baddeleyite-type HfO₂, interstitial cobalt atom (Coᵢ) by r2SCAN → closest cobalt–oxygen distance, charge state +4 1.77 Å, closest cobalt–oxygen distance, charge state +3 1.83 Å, closest cobalt–oxygen distance, charge state +2 1.88 Å, closest cobalt–oxygen distance, charge state 0 1.91 Å, closest cobalt–oxygen distance, charge state -1 1.88 Å
gas-phase reaction WCp2H2 + HF → WCpH2F + CpH by CCSD(T)//PBE0-D3(BJ) (remark: not checked against measurements; the barrier from the reactants' complex may be much higher) → single-step enthalpy barrier at 298 K from separated reactants 160.5 kJ mol⁻¹
the gas-phase reaction [InHMe2]2 → 2 InHMe2 by a collision-limit estimate on ωB97M-V//PBE0-D3(BJ) (remark: not checked against measurements) → log10 of an upper bound on the high-pressure rate constant in s⁻¹ at 200 °C 9.2, log10 of an upper bound on the high-pressure rate constant in s⁻¹ at 300 °C 11.0, log10 of an upper bound on the high-pressure rate constant in s⁻¹ at 400 °C 12.3
amorphous Al2O3 with 7.2 OH per nm², (dimethylamino)dimethyl(octyl)silane adsorbed, 2.22 nm² cell by transition-state theory on rev-vdW-DF2//r2SCAN+rVV10 (remark: not checked against measurements; crowded by its periodic images; one patch of a glass that a learned potential made; the slab has a lower form) → Arrhenius desorption activation energy of the intact molecule at 250 °C 1.35 eV, common logarithm of k_des in s⁻¹ for the molecularly adsorbed species leaving intact at 150 °C 6.5, common logarithm of k_des in s⁻¹ for the molecularly adsorbed species leaving intact at 250 °C 9.6, common logarithm of k_des in s⁻¹ for the molecularly adsorbed species leaving intact at 350 °C 11.7, common logarithm of k_des in s⁻¹ for the molecularly adsorbed species leaving intact at 450 °C 13.2
Sc-doped polar orthorhombic Hf₀.₅Zr₀.₅O₂ (Pca2₁) with Sc on 6.25% of cation sites and charge-compensating vacancies on 1.56% of O sites, (001) epitaxial film, biaxial strain of -1%, alloy modelled by one Hf₁₅Zr₁₅Sc₂O₆₃ SQS, spatially uniform switching where the spacer layers turn polar and the polar layers turn into spacers by LDA (remark: the same calculation in r2SCAN+rVV10 missed its lab check; real films switch at far lower fields) → forward-switching intrinsic E_c, from the steepest gradient of the energy–polarization path 10.6 MV/cm, intrinsic coercive field for backward switching, from the steepest slope of the energy path 10.0 MV/cm
the aqueous cleavage of the Ga-O bond of Ga(OH)2(H2O)-OGa(OH)2(H2O) (a cluster model of Ga2O3) by NH2OH (by its O), 3 further explicit waters, etchant at 1 mol/L, an alternative to the lowest path found, a path on which the metal first binds the new group by ωB97M-V/SMD//B3LYP-D4 (remark: this method missed its lab check; the metal has fewer neighbors than in many solids, so may react far more easily than its film; the metal may hold too few waters; ωB97M-V's barriers on metals are below measured ones; forms with a further bridge, which can be much lower, were left out) → ΔG‡(25 °C, largest rise from reactants or any earlier minimum) 42.2 kJ mol⁻¹
the gas-phase reaction TaCl4(NiPr2) → TaHCl4 + iPrN=CMe2 by PBE0-D3(BJ) (remark: not checked against measurements; the saddle lies below the separated products) → Δ‡H at 298 K (one step) 184.0 kJ mol⁻¹, ΔS‡ (298 K, 1 bar), one step -10 J/(mol K)
dissociative attachment process e + PbH₄ → H⁻ + PbH₃ in the gas phase by B2GP-PLYP-D3(BJ)//ωB97X-D3(BJ) (remark: not checked against measurements) → thermochemical threshold E_th(0 K) 2.24 eV
wurtzite polymorph of ZnO, stress-free, single domain by PBEsol → elastic stiffness C11 203 GPa, elastic stiffness C12 124 GPa, elastic stiffness C13 110 GPa, elastic stiffness C33 217 GPa, elastic stiffness C44 36 GPa
hydrogenated amorphous silicon, with 10% H (modelled as H12Si108), reaction Si-Si + H2 → Si-H + H-Si of one molecule with one Si-Si bond, at one 2.43 Å bond picked for a low product, with the attacked Si bonded to 4 Si, and the leaving Si to 4 Si at angles of 62°, 91° and 119° to the bond, in the product by r2SCAN+rVV10 (remark: a learned potential made the glass) → separation between the attacked Si and the departing Si 3.37 Å, separation between the Si under attack and the incoming molecule's attacking H 1.50 Å, internuclear distance r between the attacking and transferred H atoms of the molecule 5.00 Å, distance between the leaving Si and the transferred H 1.50 Å
amorphous Ta₂O₅ surface bearing 4.7 OH groups per nm², reaction Ru(tmm)(CO)3 → Ru(tmm)(CO)2* + CO (Ru(tmm)(CO)3 = tricarbonyl(trimethylenemethane)ruthenium) at a full inhibitor layer of butanethiol (bound by BuSH + OH* → C4H9S* + H2O; 3.1 per nm²), less one molecule per cell,, cell footprint 1.27 nm², gas pressure set to 10 Pa by transition-state theory on HSE06-D3(BJ)//r2SCAN+rVV10 (remark: not checked against measurements; an unconfirmed saddle; one patch of a glass that a learned potential made; the slab has a lower form; with estimated vibrations) → log10 of net reaction events per site per second at 150 °C, disregarding competing reactions -15.9, log10 of net reaction events per site per second at 250 °C, disregarding competing reactions -13.1, log10 of net reaction events per site per second at 350 °C, disregarding competing reactions -11.1
gas-phase reaction AlH2(N(CH3)2) → AlH3 + CH3NCH2 by CCSD(T)//PBE0-D3(BJ) (remark: the same calculation in ωB97M-V missed its lab check on main-group barriers; the saddle lies below the separated products) → one-step enthalpy of activation, 298 K 163.3 kJ mol⁻¹
neutral O atom interacting with a neutral Xe atom in vacuum, lowest-energy electronic solution found, classical scattering integral over the repulsive part of the pair potential, Xe impact on O at rest, energy as E_lab by scalar-relativistic r2SCAN (remark: not checked against measurements) → elastic stopping cross section at 921 eV 568 eV Å², elastic stopping cross section at 2762 eV 1030 eV Å², elastic stopping cross section at 9206 eV 1660 eV Å², elastic stopping cross section at 27619 eV 2270 eV Å²
rearranged form of bare β-Si3N4(0001), after replacing 2 N by 3 O at 4.0 places per nm², 1.50 nm² supercell by r2SCAN+rVV10 (remark: a rebuilt layer, which a real surface needn't reach) → HOMO level of the slab's upper half relative to vacuum -6.92 eV, CBM of the slab's upper half vs. vacuum -2.24 eV
Ga,Nb-codoped polar orthorhombic ZrO₂ (Pca2₁) with 3.12% Ga and 3.12% Nb on the cation sites, cell relaxed to zero stress, single Zr₃₀GaNbO₆₄ SQS, all units switched together via the tetragonal structure by r2SCAN+rVV10 (remark: not checked against measurements) → switching barrier E_b 27.3 meV per formula unit, E_reversed − E_initial (dopants fixed in place) 0.0 meV per formula unit, spontaneous polarisation along c, taken as half the switched charge 51.2 μC/cm²
antiparallel bilayer HfSe₂ with eclipsed interfacial anions (AbC CbA stacking), P_⊥ = 1 GPa, sites bottom → top, anions uppercase by HSE06-D3(BJ) on r2SCAN+rVV10 geometries (remark: not checked against measurements; sensitive to the layer spacing, which this method didn't relax) → energy (enthalpy) with respect to AbC AcB stacking 151.07 meV per unit cell
pristine TiN(100), ordered monolayer of the phosphonic acid C18H39O3P (R-PO(OH)2 → RPO3* + H2, R = octadecyl), 4.48 molecules/nm², 2 per cell by optB88-vdW on rev-vdW-DF2 geometries (remark: not checked against measurements; noisy by about 0.05 eV) → bare-surface work function Φ_0 3.19 eV
elementary step *H₂O + *O → 2 *OH over Co(0001) by r2SCAN+rVV10//rev-vdW-DF2 (remark: the same calculation in rev-vdW-DF2 missed its lab check; a lower minimum lies just before the saddle) → activation energy relative to the separately adsorbed reactants 0.11 eV
perovskite phase of CaTiO₃, (111) film clamped to the lattice of SrRuO3, space group Pc, pseudocubic axes a ≤ b ≤ c by LDA (remark: not checked against measurements; the cell is polar, so this may be a frozen ferroelectric's response) → ionic polarization calculated from formal charges 11.2 μC/cm²
Si on Ti's site in amorphous Ti47N33O20, mean over sites by r2SCAN (remark: not checked against measurements; a learned potential made the glass; some hops differ from the host atom's; sites were chosen for an easy hop of the host's atom) → solute–vacancy binding energy for an adjacent Ti vacancy (positive = attraction) 0.78 eV, activation energy offset from titanium self-diffusion by vacancy hopping (migration energy difference minus vacancy binding energy) -0.91 eV
gaseous RuI2(CO), name: carbonyldiiodoruthenium by binary-encounter-Bethe (BEB) theory on Hartree-Fock orbitals with an ωB97M-V threshold (remark: not checked against measurements; Hartree-Fock's electronic state may differ from DFT's) → Maxwell-averaged electron ionisation rate coefficient ⟨σv⟩ at T_e = 2 eV 7.7e-16 m³/s, Maxwell-averaged electron ionisation rate coefficient ⟨σv⟩ at T_e = 3 eV 5.6e-15 m³/s, Maxwell-averaged electron ionisation rate coefficient ⟨σv⟩ at T_e = 5 eV 3.1e-14 m³/s, Maxwell-averaged electron ionisation rate coefficient ⟨σv⟩ at T_e = 10 eV 1.4e-13 m³/s
neutral Ir atom interacting with a neutral Hg atom in vacuum, lowest electronic state found, interaction energy divided by the bare nuclear Coulomb repulsion by scalar-relativistic r2SCAN (remark: not checked against measurements) → φ(r = 1 Å) 0.00394, φ(r = 1.1 Å) 0.00275
the gas-phase addition OsO4 + SiH4 → OsO2(SiH3O)(OH) by r2SCAN-D4//ωB97X-D3(BJ) (remark: not checked against measurements) → enthalpy of activation at 298 K (singlet pathway, from separated reactants) 57.1 kJ mol⁻¹
threefold-coordinated Si atom (Si_3≡Si•) near the interface of HfO₂/SiO₂ on Si(001), 0.7 Å inside the Si from interface 4, where its bottom (001) surface meets SiO₂ by r2SCAN (remark: one site in one model; shallow levels aren't counted) → stable charge state q for E_F = E_V (Si) 0.00 e, thermodynamically stable charge state for E_F at the Si CBM -1 e